First-principles data

Within ωB97M-V/SMD//B3LYP-D4, Hf-N scission by HF₂⁻ at an oxidized Hf nitride surface (aqueous, cluster model Hf(OH)₃-NHHf(OH)₃) (3 additional explicit H₂O, etchant at 1 mol L⁻¹, path starting with binding of the new group at the metal center) (remark: this method missed its lab check; the change with temperature is unreliable; the metal has fewer neighbors than in many solids, so may react far more easily than its film; the metal may hold too few waters; ωB97M-V's barriers on metals are below measured ones; forms with a further bridge, which can be much lower, were left out) is found to have a ΔG‡(80 °C, largest rise from reactants or any earlier minimum, incl. off-path) of 96.7 kJ/mol and a log10 of the Eyring rate constant per bond (s⁻¹) at 80 °C and 1 M etchant of -1.4. Within r2SCAN+rVV10 with PBEsol's Born charges and ε∞, an anatase TiO₂ supercell of 8 formula units with 2 Ti replaced by Al and 1 O vacancy (stress-free P1̄ cell, most stable atomic arrangement found, axes from the ideal anatase lattice (a ≤ b), evaluated for a single domain at 0 K with strain clamped) (remark: this method missed its lab check; the anatase cell is partly reconstructed; a lower form of the anatase cell exists) is found to have a large-signal permittivity along b over ±1 MV/cm of 21.2, a b-axis polarisation at 1 MV/cm relative to zero field of 1.78 μC/cm² and a b-axis energy storage density (ESD) at 1 MV/cm of 0.89 J/cm³. CoSi2 in Fm-3m (fluorite-type structure, in uniaxial strain normal to (100), lateral lattice held) was studied in r²SCAN (remark: run without spin, though a magnetic state lies lower at the highest stress), where its strain energy at 18% tensile strain equals 227.3 meV per atom, its strain energy at 21% tensile strain equals 292.7 meV per atom and its strain energy at 24% tensile strain equals 362.1 meV per atom. Within r²SCAN, the Cr(Al) defect in AlN (aluminum nitride) is found to have a d_min(Cr–N), q = -2 of 2.10 Å and a Cr dopant offset from the lattice site at q = -2 of 0.12 Å. Within ωB97M-V//PBE0-D3(BJ), the gas-phase reaction SiHMe(OEt)2 → SiMe(OEt)2 + H is found to have a bond dissociation energy at 298 K (as an enthalpy) of 405.6 kJ/mol, a reaction Gibbs energy, Δ_rG, at T = 298 K and p = 1 bar of 369 kJ/mol, a reaction Gibbs energy, Δ_rG, at T = 500 K and p = 1 bar of 344 kJ/mol and a reaction Gibbs energy, Δ_rG, at T = 700 K and p = 1 bar of 319 kJ/mol. An O atom (bonded to 2 Ga and 1 Zn at 1.82 to 1.92 Å) in amorphous oxide of Ga and Zn in the atomic ratio 1:2 (quenched structure 2, no defects) was studied in r²SCAN (remark: such values missed their lab check; a learned potential made the glass), where its ¹⁷O C_Q equals 5.37 MHz and its asymmetry parameter of the nuclear quadrupole interaction equals 0.03. Within transition-state theory on optB88-vdW//r2SCAN+rVV10, the reaction O-H* + HfCp(NMe2)3 → O-Hf(C5H5)(NMe2)2* + HNMe2 (HfCp(NMe2)3 = (cyclopentadienyl)tris(dimethylamido)hafnium) at a full inhibitor layer of bis(dimethylamino)dimethylsilane (bound by SiMe2(NMe2)2 + H* → SiC4H12N* + C2H7N; 1.7 per nm²), less one molecule per cell, on non-crystalline HfO₂ with 6.7 surface OH groups per square nanometer (1.19 nm² supercell, gas pressure 10 Pa) (remark: not checked against measurements; from a constrained structure, not a true saddle; one patch of a glass that a learned potential made; with estimated vibrations) is found to have a log10(r_net / s⁻¹) per site at 150 °C, competing reactions neglected of 2.0, a log10(r_net / s⁻¹) per site at 250 °C, competing reactions neglected of 3.0 and a log10(r_net / s⁻¹) per site at 350 °C, competing reactions neglected of 1.9. Within HSE06 on r2SCAN geometries, a Zn atom (bonded to 3 O; to 4 O without the defect; 1.83 Å from the defect) at an O vacancy (charge 0; the missing O was bonded to 1 In, 1 Ga and 1 Zn; nearest metals In at 1.6 Å, Ga at 1.7 Å, Zn at 1.8 Å, In at 3.7 Å and Zn at 4.0 Å) in amorphous InGaZnO4 of low density (4.75 g/cm³) (remark: such values missed their lab check; a learned potential made the glass) is found to have a zinc-67 quadrupolar coupling C_Q of -18.4 MHz. A free-standing 1.69 nm thick (111) film of PtAl in P213 (24 atomic layers, unlike faces with the top one Pt-terminated and cut 0.87 Å above the next Al layer, 300 K, current along [10-1]) was studied in PBEsol on rescaled r2SCAN geometries (remark: not checked against measurements), where its ballistic conductance per unit width at E − E_F = -0.2 eV equals 4.42 G₀/nm, its ballistic conductance per unit width at E − E_F = -0.1 eV equals 5.13 G₀/nm, its ballistic conductance per unit width at E − E_F = +0.1 eV equals 4.01 G₀/nm and its ballistic conductance per unit width at E − E_F = +0.2 eV equals 3.77 G₀/nm. Within r²SCAN, Ag at the Cu/α-Al₂O₃ coincidence phase boundary, (111) plane of Cu against the Al-terminated (0001) plane of α-Al₂O₃ (0.72 nm² of interface per solute atom, surface cell ratio 13:4, relative rotation 13.9°, residual Al₂O₃ strain -4.2% / -4.2%) (remark: not checked against measurements; an idealized interface, with no sites tried inside the Al2O3; the cell's two interfaces act on each other across the thin layer) is found to have a minimum segregation energy over all sites, relative to a substitutional site in bulk Cu (negative if bound) of -0.66 eV. the gas-phase ion-pair formation e⁻ + Ga(C5Me5)Me2 → GaMe2⁺ + C5Me5⁻ + e⁻ was studied in PBE0-D3(BJ)//ωB97X-D3(BJ) (remark: not checked against measurements), where its thermochemical threshold at 0 K equals 7.31 eV. the gas-phase dissociative ionization e⁻ + nPrSH → nPr + SH⁺ + 2 e⁻ (parent molecule: 1-propanethiol) was studied in B2GP-PLYP-D3(BJ)//ωB97X-D3(BJ) (remark: not checked against measurements), where its thermochemical threshold at 0 K equals 13.33 eV. the gas-phase dissociation C2F5CH2OH⁻ (in loosely held pieces) → CF3CF2CHOH⁻ (rearranged) + H (parent molecule: 2,2,3,3,3-pentafluoro-1-propanol) was studied in ωB97M-V//ωB97X-D3(BJ) (remark: not checked against measurements), where its 0 K dissociation energy equals 0.66 eV. Within r2SCAN+rVV10//rev-vdW-DF2, Ru(CH₃C(O)CHC(CH₂)O)(acac) dissociation to Ru(acac) + CH₃C(O)CHC(CH₂)O (all species adsorbed on Ru(101̄5)) (acac: acetylacetonate) (remark: the same calculation in rev-vdW-DF2 missed its lab check) is found to have an energy barrier for the surface reaction from the adsorbed initial state of 1.09 eV. the reaction WHCl4* → WCl4* + H* on W(110) was studied in optB88-vdW//rev-vdW-DF2 (remark: the same calculation in rev-vdW-DF2 missed its lab check), where its energy barrier for the surface reaction from the adsorbed initial state equals 0.47 eV. MoO2Cl2 adsorbed on a full inhibitor layer of bis(dimethylamino)dimethylsilane (bound by SiMe2(NMe2)2 + H* → SiC4H12N* + C2H7N; 3.1 per nm²), less one molecule per cell, on non-crystalline Ta₂O₅ with 4.7 surface OH groups per square nanometer (1.27 nm² supercell) was studied in r2SCAN+rVV10 (remark: a better pose may have been missed; one patch of a glass that a learned potential made; the slab has a lower form), where its nearest-neighbor distance from the molecule's O to surface H equals 1.80 Å, its h(Mo) of the precursor above the uppermost heavy atom of the unperturbed layer equals -0.8 Å and its q_Bader of the adsorbed molecule equals -0.09 e.